NaNi3GaO5 [P21/m] was studied in DFT-r2SCAN, where its magnetic moment per atom equals 0.0 Bohr magnetons per atom. CsRbKAs7 [P1] was studied in DFT-r2SCAN, where its magnetic moment per atom equals 0.0 Bohr magnetons per atom. Ir3Se3BrCl2 [P-1] was studied in r²SCAN+rVV10, where its magnetic moment per atom equals 0.0 Bohr magnetons per atom. Within rev-vdW-DF2, diphosphorus tetroxide (P4O8) [C2/c] is found to have a magnetic moment per atom of 0.0 Bohr magnetons per atom. Within r²SCAN+D4, rhombohedral antimony(III) iodide is found to have a magnetic moment per atom of 0.0 Bohr magnetons per atom. Within DFT-PBE, calcium selenite (CaSeO3) [P213] is found to have a magnetic moment per atom of 0.0 Bohr magnetons per atom. Within r²SCAN+U, NaMn2F6 [P42nm] is found to have a magnetic moment per atom of 0.0 Bohr magnetons per atom. Within DFT-r2SCAN, BaLaGaHfO6 [I-4] is found to have a magnetic moment per atom of 0.0 Bohr magnetons per atom. Co3AuN [Pm-3m] was studied in DFT-r2SCAN, where its magnetic moment per atom equals 1.0 Bohr magnetons per atom. Within DFT-r2SCAN, CaCuSbF [P4/nmm] is found to have a magnetic moment per atom of 0.0 Bohr magnetons per atom. Sr2Ni3O8 [C2/m] was studied in r²SCAN+rVV10, where its magnetic moment per atom equals 0.0 Bohr magnetons per atom. Within r²SCAN+U, clinopyroxene SrMnGe2O6 is found to have a magnetic moment per atom of 0.0 Bohr magnetons per atom. Within DFT-r2SCAN, Cs3VSe4 [I-43m] is found to have a magnetic moment per atom of 0.0 Bohr magnetons per atom. K2Cu2HfS4 [P42/mcm] was studied in DFT-PBE, where its magnetic moment per atom equals 0.0 Bohr magnetons per atom. IrTeBr [F-43m] was studied in r²SCAN+rVV10, where its magnetic moment per atom equals 0.0 Bohr magnetons per atom. TaCoRhAl [F-43m] was studied in DFT-r2SCAN, where its magnetic moment per atom equals 0.5 Bohr magnetons per atom. Within DFT-PBE, HgTeI6 [P1] is found to have a magnetic moment per atom of 0.0 Bohr magnetons per atom. Within DFT-r2SCAN, W5Si2B [I4/mcm] is found to have a magnetic moment per atom of 0.0 Bohr magnetons per atom. Cs4EuSi2Se6 [C2] was studied in DFT-PBE, where its magnetic moment per atom equals 0.5 Bohr magnetons per atom. Within r²SCAN+rVV10, rubidium tantalate (RbTaO3) [R-3] is found to have a magnetic moment per atom of 0.0 Bohr magnetons per atom. ScCoSi3 [Cmmm] was studied in DFT-PBE, where its magnetic moment per atom equals 0.0 Bohr magnetons per atom. Within DFT-r2SCAN, KB5C [P4/mmm] is found to have a magnetic moment per atom of 0.0 Bohr magnetons per atom. Within DFT-r2SCAN, V2ReRu [Fm-3m] is found to have a magnetic moment per atom of 0.2 Bohr magnetons per atom. Within DFT-PBE, BaSr2ScSe4Cl [I4/mcm] is found to have a magnetic moment per atom of 0.0 Bohr magnetons per atom. orthorhombic perovskite calcium zirconium sulfide was studied in DFT-r2SCAN, where its magnetic moment per atom equals 0.0 Bohr magnetons per atom. Tl2Cd2Hf3S9 [C2/m] was studied in r²SCAN+rVV10, where its magnetic moment per atom equals 0.0 Bohr magnetons per atom. Within DFT-r2SCAN, Rb3CuAg2Sb2 [C2/m] is found to have a magnetic moment per atom of 0.0 Bohr magnetons per atom. CdMoBr6 [P312] was studied in r²SCAN+rVV10, where its magnetic moment per atom equals 0.2 Bohr magnetons per atom. Within r²SCAN+U, Na3Li3Cr2F12 [Ia-3d] (remark: the magnetic order is undecided) is found to have a magnetic moment per atom of 0.3 Bohr magnetons per atom. Within optB88-vdW, Pd2Se3S [P21] is found to have a magnetic moment per atom of 0.0 Bohr magnetons per atom. cesium fluoroborate (CsBF4) [P63mc] was studied in DFT-HSE06, where its magnetic moment per atom equals 0.0 Bohr magnetons per atom. CsFeHgAs [P4/nmm] was studied in DFT-r2SCAN, where its magnetic moment per atom equals 0.0 Bohr magnetons per atom.